Simulation summary

We ran hybrid DFT (HSE06) on the (11-20) surface plane of trigonal AsKO6Se (P312) (7.3-Å-thick slab) and found that its surface formation energy is 0.50 J/m^2.
We ran B3PW91 on tetragonal Al2AsP (I-42d) and found that its calculated energy gap is 2.61 eV.
We ran r2SCAN+rVV10 on a phosphorus dopant on a germanium site (PGe) (site 9 of 12) in monoclinic Ge12Si3Sn (Pm) (1/24 substitution) (remark: doubtful: it includes the strain energy of another functional's geometry) and found that its substitutional energy is 0.52 eV.
We ran DFT (PBEsol) on the (101) surface plane of tetragonal Co2V2Zn (P4/mbm) (9.9-Å-thick slab) and found that its mean nearest-neighbor separation is 2.334 Å, its distance between the top and bottom atomic planes of the slab is 9.046 Å and its shortest interatomic distance is 2.176 Å.
When a neutral Ar interstitial in ZrRh5Si (P4/mmm) (28-atom cell) is calculated with SCAN+rVV10, the density of states within about 0.4 eV of the Fermi energy is 0.673 states/eV per atom.
When the (100) surface plane of tetragonal HfMoZr (I4mm) (8.4-Å-thick slab) is calculated with HSEsol (remark: doubtful: it includes the strain energy of another functional's geometry), the surface formation energy is 2.19 J/m^2.
We ran BLYP on the (110) surface of LaZnAl (C2/m) (7.9 Å film) and found that its vacuum work function is 2.41 eV.
We ran r2SCAN+D4 on a neutral antimony monovacancy (VSb) in orthorhombic Al4As3Sb (I212121) (relative to the pure elements, supercell of 32 atoms) and found that its defect formation energy is 3.74 eV.
We ran BEEF-vdW on a neutral zinc-on-germanium antisite defect (ZnGe) in tetragonal GeRu4SnZn2 (P4/mmm) (relative to the pure elements, supercell of 32 atoms) (remark: doubtful: it includes the strain energy of another functional's geometry) and found that its defect formation energy is 1.02 eV.
When Ni4Cu3Al7 (Amm2) is calculated with DFT (r2SCAN), the unit-cell parameter a is 2.908 Å, the length of lattice vector b is 4.092 Å and the c lattice constant is 28.68 Å.
When tetragonal Co2GeV (I4/mmm) is calculated with DFT (PBEsol), the bulk modulus B is 223 GPa.
When ZrMo2O8 (C2/c) is calculated with hybrid DFT (HSE06), the calculated largest energy gap near the Fermi level is 4.398 eV and the calculated HOMO-LUMO gap is 4.398 eV.
We ran DFT (r2SCAN) on orthorhombic Ge2Ru4SiTi (Pmmm) and found that its Debye temperature from elastic wave velocities is 441.7 K.
When orthorhombic C4NbScTi2 (Imma) is calculated with DFT (PBEsol), the calculated energy gap is 0.00 eV.
When monoclinic O6Se2Ti (P21/c) is calculated with MS2 (remark: doubtful: it includes the strain energy of another functional's geometry), the E_form is -1.56 eV atom⁻¹.
When a copper dopant on a tantalum site (CuTa) (site 2 of 2) in orthorhombic IrTa (Pmma) (1/12 substitution) is calculated with DFT (PBEsol), the substitutional energy is 1.15 eV.
When tetragonal Au3Cr (I4/mmm) is calculated with DFT (r2SCAN), the density of states within about 0.4 eV of the Fermi energy is 0.272 states/eV per atom and the maximum site-projected spin moment is 3.924 Bohr magnetons.
When a neutral zinc-on-cadmium antisite defect (ZnCd) (site 1 of 3) in monoclinic Cd3Mg2S8Zn3 (Pm) (relative to the pure elements, supercell of 32 atoms) is calculated with hybrid DFT (HSE06) (remark: doubtful: it includes the strain energy of another functional's geometry), the defect formation energy is -0.38 eV.
We ran hybrid DFT (HSE06) on the (10-10) surface plane of D019 Ir3Mo (14.2-Å-thick slab) (remark: doubtful: it includes the strain energy of another functional's geometry) and found that its surface formation energy is 3.24 J/m^2.
We ran SevenNet-l3i5+D3(BJ) (machine-learned potential) on F substituting for O (2-fold site) in CuSO3 (C2/m) (1 in 18) and found that its substitutional energy is -0.67 eV.
When a zirconium dopant on an yttrium site (ZrY) in cubic PdYZn4 (F-43m) (1/4 substitution) is calculated with DFT (PBEsol), the density of states within about 0.4 eV of the Fermi energy is 0.550 states/eV per atom.
When the (11-20) surface plane of rhombohedral AsCuGeS (R3m) (9.6-Å-thick slab) is calculated with r2SCAN-L, the VBM depth below vacuum is 4.89 eV.
When a neutral arsenic monovacancy (VAs) (site 2 of 3) in monoclinic As5In6N (Cm) (relative to the pure elements, supercell of 36 atoms) is calculated with PET-OMAD-S+D3(BJ) (machine-learned potential), the defect formation energy is 1.57 eV.
When a neutral aluminum-on-titanium antisite defect (AlTi) (next to 10 Al and 2 Ti) in triclinic Al7Ti3 (P-1) (aluminum-rich, 30 atoms/cell) is calculated with DFT (r2SCAN), the defect formation energy is 0.03 eV.